According to MACE-MPA-0 (machine-learned potential), orthorhombic TiWO₅ (space group No. 31) (remark: without LO-TO splitting) has a top optical phonon of 880 cm⁻¹.
According to PBEsol, calcite-type aluminium orthoborate (+1.5% equibiaxial strain in (0001)) has a strain normal to the (0001) plane of -0.826 %.
Experiment gives AgTe (Pnma) a band gap of 0.73 eV (orthorhombic). According to PBE, orthorhombic AgTe (space group No. 62) has a calculated smallest direct gap of 0.343 eV.
Experiment gives MgO (Fm-3m) a bulk modulus of 163 GPa (periclase, adiabatic). At the PBE level, MgO (space group Fm-3m) shows a bulk modulus of 152 GPa.
According to SevenNet-l3i5 (machine-learned potential), tetragonal InLiO (space group No. 123) has a bulk modulus of 85 GPa.
At the LDA level, cubic Sr₄Bi₃ (space group No. 220) (uniaxially strained by +2.4% along [111]) (remark: doubtful) shows a density of states within about 0.4 eV of the Fermi level of 0.546 states/eV per atom.
According to PBE, monoclinic ZrSi₂O₆ (space group No. 5) has a mean electron mass of 0.66 electron masses.
At the GW (G₀W₀@PBEsol) level, RbSbF6 (space group R-3) (+1.2% biaxial strain in the (10-10) plane) shows a calculated band gap of 9.5 eV.
At the PBE level, hexagonal MoNb₂CN₂ (space group No. 187) shows a density of states within about 0.2 eV of the Fermi level of 0.317 states/eV per atom.
According to PBE, a free-standing 2D crystal of W₂VS₅Se has a net moment of 0.1 μB per atom.
According to PBE, VCuNi (space group Imm2) (on the lattice of VPtNi) has a mean distance to the nearest neighbour of 2.610 Å and a mean distance from the Cu site to its 12 nearest neighbours of 2.655 Å.
At the PBE level, LaNbO4 (space group P-4m2) (remark: doubtful: it includes the strain energy of another functional's geometry) shows an energy of formation of -2.8 eV per atom.
According to PBEsol, monoclinic FePt₂Ni (space group No. 10) has an energy of formation of -0.1 eV per atom.
According to PBEsol, Ba2NI (space group R-3m) has a volume of 31 Å³ per atom.
According to mBJ, trigonal ordered Hg₀.₂₅Zn₀.₇₅S (space group No. 156) has a mean electron mass of 0.27 electron masses.
According to AM05, tetragonal NaMnSb (space group No. 129) (remark: not the ground state) has a net moment of 1.3 μB per atom.